{"formula": "Pd2NiZn", "sg": "P4/mmm", "xc": "DFT-PBEsol", "density of states within about 0.4 eV of the Fermi energy [states/eV per atom]": 1.001}
{"formula": "MoWVSnS8", "sg": "Cm", "xc": "DFT-r2SCAN", "density of states within about 0.4 eV of the Fermi energy [states/eV per atom]": 0.209, "electron spin polarization in an energy window around E_F [%]": 34.48, "highest spin magnetic moment among all atomic sites [μ_B]": 1.236}
{"formula": "CaAgZnSi2", "sg": "I-4m2", "case": "magnesium-on-silver substitution (Mg_Ag), 1 out of 5", "xc": "DFT-PBEsol", "density of states within about 0.4 eV of the Fermi energy [states/eV per atom]": 0.192}
{"formula": "Ti10CuSb5", "sg": "C2", "case": "neutral copper-on-titanium antisite (Cu_Ti) (6-fold site), 32-atom supercell", "xc": "r²SCAN+SOC", "density of states within about 0.4 eV of the Fermi energy [states/eV per atom]": 0.857}
{"formula": "Rh (elemental rhodium)", "case": "substitutional vanadium dopant, 3.7% V doping", "xc": "vdW-DF", "density of states within about 0.4 eV of the Fermi energy [states/eV per atom]": 1.288}
{"formula": "MoN (molybdenum mononitride)", "sg": "P63/mmc", "case": "cerium-on-molybdenum substitution (Ce_Mo) (site 1 of 2), 1 out of 16", "xc": "DFT-r2SCAN", "density of states within about 0.4 eV of the Fermi energy [states/eV per atom]": 0.388}
{"formula": "Zr2PtSi2", "sg": "Immm", "xc": "HISS", "density of states within about 0.4 eV of the Fermi energy [states/eV per atom]": 0.395}
{"formula": "BaLa2Co", "sg": "R3m", "case": "gold-on-cobalt substitution (Au_Co), 1 out of 7", "xc": "DFT-r2SCAN", "density of states within about 0.4 eV of the Fermi energy [states/eV per atom]": 1.125}